{"formula": "PtOF2", "sg": "C2/m", "xc": "r²SCAN+rVV10", "calculated band gap [eV]": 1.60}
{"formula": "V₄SiAs₄", "sg": "Pmc2₁, No. 26", "xc": "r²SCAN+rVV10", "calculated band gap [eV]": 0.00}
{"formula": "Tl2O3", "sg": "Ia-3", "xc": "DFT (r2SCAN)", "calculated band gap [eV]": 0.00, "expt.": "optical gap 1.6 eV"}
{"formula": "CsTl2Fe3O6", "sg": "P321", "xc": "hybrid DFT (HSE06)", "calculated band gap [eV]": 3.51}